Simulation summary

Formula & Space group & Method & Electronic density of states N(E$_F$) with SO coupling [per eV per atom] \\
\hline
Au$_2$Cu$_2$Sb & P4/mbm & r²SCAN & 0.33 \\